Simulation summary

| Formula | Symmetry | Case | Theory | Surface energy [J/m²] |
|---|---|---|---|---|
| GaCo2Ge2 | P-3m1 | (0001)-oriented surface, film 14.1 angstroms in thickness | LDA | 1.36 |